Simulation summary

compound; space group; case; theory; remark; formation energy [eV]
Mo2PtS8Ti; P3m1, #156; neutral V(Mo) center (site 2 of 2), vs. pure elements, 36 atoms/cell; PET-OMat-S (machine-learned potential); doubtful: it includes the strain energy of another functional's geometry; 5.8
Ge3Si2Sn; Cm, #8; neutral V(Si) center (site 1 of 3), vs. pure elements, 36 atoms/cell; DFT (PBE); doubtful; 1.5
AlAs2Ga2P; I-4m2, #119; neutral Al(Ga) center, vs. pure elements, 30 atoms/cell; DFT (PBEsol); -; -0.3
hexagonal close-packed iridium; -; neutral Ir(i) center, vs. pure elements, 36 atoms/cell; GFN1-xTB (tight binding); -; 3.4
MgCdTe2; P3m1; neutral Mg interstitial, 36-atom cell, from the pure elements; DFT (PBE); doubtful: it includes the strain energy of another functional's geometry; 0.8
C2Hf2NZr; P3m1, #156; neutral V(Zr) center, biaxially strained by +2.4% in the (0001) plane, supercell of 24 atoms, pure-element chemical potentials; DFT (PBE); -; 6.5
Al4GaInN6; P3m1, #156; neutral V(Al) center (site 3 of 4), vs. pure elements, 36 atoms/cell; LAK; doubtful: it includes the strain energy of another functional's geometry; 8.6
ordered AlP0.5Sb0.5; R3m, #160; neutral P(Al) center (next to 1 P and 3 Sb), vs. pure elements, 28 atoms/cell; DFT (PBEsol); -; 1.7
MgGeN2; R-3m; neutral H interstitial, 28-atom cell, from the pure elements; revPBE; doubtful: it includes the strain energy of another functional's geometry; 2.8
zinc-blende TiC; F-43m; neutral Ti vacancy, 32-atom cell, Ti-rich; DFT (PBE); doubtful: it includes the strain energy of another functional's geometry; 8.1
Cs2AgInCl6 double perovskite; Fm-3m; neutral Cl vacancy, 30-atom cell, from the pure elements; DFT (PBEsol); -; 2.4
ordered GaSe0.5S0.5; P3m1, #156; neutral Ga(Se) center (site 4 of 4), vs. pure elements, 48 atoms/cell; PET-OMat-S+D3(BJ) (machine-learned potential); -; 3.0